First-principles data

| Crystal | Symmetry | Case | Functional | Remark | Result |
|---|---|---|---|---|---|
| RhVO4 | No. 62 | - | r2SCAN meta-GGA | - | formation energy per atom -1.9 eV/atom |
| HoRhIrSi2 | No. 129 | - | r2SCAN meta-GGA | 4f moments left out | net magnetization 0.0 μB per atom |
| LiSi8BO18 | P1 | neutral Si vacancy | r2SCAN meta-GGA | - | change in total supercell magnetisation on introducing a vacancy 0.00 μB |
| chalcopyrite CuBS2 | - | (110) face | HSE06, with the vacuum from r2SCAN+rVV10 | - | HSE06 ionization potential 5.89 eV; HSE06 electron affinity of the most stable surface 3.15 eV |
| AcRuSn2 | No. 63 | - | r2SCAN meta-GGA | - | volumetric mass density 8.80 g/cm³; ΔE vs. competing phases 25 meV/atom; cohesive energy of the solid 4.60 eV/atom; total density of states (TDOS) at EF 0.38 per eV per atom |
| CeNiGa2 | No. 63 | (131) face | RPBE | - | DFT-RPBE adsorption energy Ead of molecularly adsorbed N2 -0.30 eV |
| LiGdOSe | No. 166 | - | r2SCAN meta-GGA | - | net magnetization 0.0 μB per atom |
| 4H-SiC, doped with 10^17.9 cm⁻³ Al, grown at 2200 °C with anion share 0.8 | - | - | VASP (PBEsol with hybrid band edges) | - | log10 of the hole concentration in cm⁻³ 15.76; log10 of the solubility limit in cm⁻³ 20.33; chemical-potential supersaturation -1.77 eV |
| CuTe2I | No. 14 | hydrogen interstitial | r2SCAN+rVV10, against HSE06's band edges | - | donor energy level below the bottom of the conduction band 0.67 eV; acceptor level of interstitial hydrogen above the valence-band maximum 0.79 eV; ionisation energy of the defect's deepest level with respect to the closer band edge 0.67 eV |
| Cu2HfTe3 | No. 12 | - | r2SCAN+rVV10 | - | calculated Eg 0.1 eV |
| C14 CeOs2 | No. 194 | (10-12) face | GGA-PBE | - | vacuum work function 3.3 eV |
| 1T-HfS2 | No. 164 | - | HSE06 hybrid DFT | - | calculated lowest direct bandgap 2.78 eV |
| crystal of ZnTe grown at anion share 0.7 and a temperature of 1000 °C, with lithium doping of 10^17.75 per cm³ | - | - | Our DFT code (r2SCAN) | - | log10 of the hole concentration in cm⁻³ 18.95; log10 of the compensating charge density in e/cm³ 14.56; log10 of the solubility limit in cm⁻³ 20.64; chemical-potential supersaturation -0.946 eV |
| GaAlS3 | No. 9 | - | HSE06+D3 | - | volume 21 Å3/atom |
| CuZr4S8 | No. 166 | NSP calculation | r2SCAN meta-GGA | - | volume 21 Å3/atom |
| CsLuO2 | No. 11 | - | r2SCAN meta-GGA | - | formation energy per atom -2.8 eV/atom |